Calculated properties

Formula & Case & Theory & Remark & Change in adsorption energy from the clean surface (positive if weaker) [eV] \\
\hline
IrCl(CO)3(ads) on CO-precovered Ir(111) with a CO areal density of 5.8 × 10^14 cm⁻² & in-plane cell area 1.03 nm² & rev-vdW-DF2 & this method missed its lab check on clean surfaces; the layer rearranges into a higher form than its reference, and a lower one may exist; it may split as it lands & 0.86 \\
Si2H6 on Co/Si-terminated CoSi(100) with 1.3 iPr-amd nm⁻² preadsorbed & 1.56 nm² cell, iPr-amd: N,N'-diisopropylacetamidinate & optB88-vdW//rev-vdW-DF2 & the same calculation in rev-vdW-DF2 missed its lab check on clean surfaces; it may split as it lands; an adsorbed state may be short-lived; the clean surface's cell may differ in width & -0.04 \\
Si3H8 adsorbate on Ni/Si-terminated NiSi(111) with a preadsorbed dmap density of 1.9 nm⁻² & 1.54 nm² cell, dmap: 1-dimethylamino-2-propoxide & optB88-vdW//rev-vdW-DF2 & the same calculation in rev-vdW-DF2 missed its lab check on clean surfaces; an adsorbed state may be short-lived; it may split as it lands; the layer has a lower arrangement that the search missed; the clean surface's cell may differ in width & -0.30 \\
(CH3)2NNH2 adsorbed on Ru(0001) precovered with 1.9 (MeCp) per nm² & 1.59 nm² cell & rev-vdW-DF2 & this method missed its lab check on clean surfaces; the clean surface's cell may differ in width & 0.53 \\
H2O on the (321) surface of molybdenum precovered with 10.8 fluorine atoms per nm² & in-plane cell area 1.11 nm² & RPBE//rev-vdW-DF2 & the same calculation in rev-vdW-DF2 missed its lab check on clean surfaces; it binds differently on the clean surface & 0.50 \\
SiH3SiH2SiH2 on Mo3Si(110) with Si termination and an I precoverage of 5.9 per nm² & in-plane cell area 1.35 nm² & RPBE//rev-vdW-DF2 & the same calculation in rev-vdW-DF2 missed its lab check on clean surfaces; an adsorbate has partly split & 2.42 \\
Rh(EtCp)(chd) adsorbed on Rh(111) precovered with 7.6 O per nm² & 1.57 nm² cell, chd: 1,3-cyclohexadiene & RPBE//rev-vdW-DF2 & the same calculation in rev-vdW-DF2 missed its lab check on clean surfaces; the layer rearranges into a lower form than its reference; includes a transfer of charge that depends on the cell, and is probably overstated; the layer has a lower arrangement that the search missed; the search may have missed a lower arrangement of the layer; it binds differently on the clean surface & -0.57 \\
NbF5 on NbSi2(10-12) with Si termination and an F precoverage of 13.7 per nm² & in-plane cell area 1.53 nm² & rev-vdW-DF2 & this method missed its lab check on clean surfaces; the surface itself rearranges; an adsorbed state may be short-lived; it may split as it lands; a ligand has nearly left the adsorbed molecule; may include a further rebuilding of the surface; it binds differently on the clean surface & 0.27 \\
SiHCl3 adsorbed on Si-terminated CoSi2(111) precovered with 0.7 iPr-dad per nm² & 1.49 nm² cell, iPr-dad: 1,4-diisopropyl-1,4-diazabutadiene & r2SCAN+rVV10//rev-vdW-DF2 & the same calculation in rev-vdW-DF2 missed its lab check on clean surfaces; the clean surface's cell may differ in width & -0.10 \\
Mo(N(CH3)2)4 adsorbed on Si-terminated tetragonal MoSi2(112) precovered with 3.6 N(CH3)2 per nm² & 1.65 nm² cell & r2SCAN+rVV10//rev-vdW-DF2 & the same calculation in rev-vdW-DF2 missed its lab check on clean surfaces; an adsorbed state may be short-lived; it binds differently on the clean surface & 2.61 \\
Al(CH3CH(CH2)CH3)3 adsorbed on Al/Ni-terminated NiAl(110) precovered with 1.2 iPr-dad per nm² & 1.64 nm² cell, iPr-dad: 1,4-diisopropyl-1,4-diazabutadiene & RPBE//rev-vdW-DF2 & the same calculation in rev-vdW-DF2 missed its lab check on clean surfaces; an adsorbed state may be short-lived; it binds differently on the clean surface & 0.72 \\
Ru(dmbd)(CO)3 adsorbed on Al-terminated RuAl(100) precovered with 6.2 CH3 per nm² & 1.61 nm² cell, dmbd: 2,3-dimethylbutadiene & optB88-vdW//rev-vdW-DF2 & the same calculation in rev-vdW-DF2 missed its lab check on clean surfaces; it binds differently on the clean surface & 0.57 \\
CH3 coadsorbed with a pre-existing Cp adlayer (3.0 per nm²) on Al/Sc-terminated Al3Sc(111) & in-plane cell area 2.03 nm² & rev-vdW-DF2 & this method missed its lab check on clean surfaces; the surface itself rearranges; may include a further rebuilding of the surface; the clean surface's cell may differ in width & 0.17 \\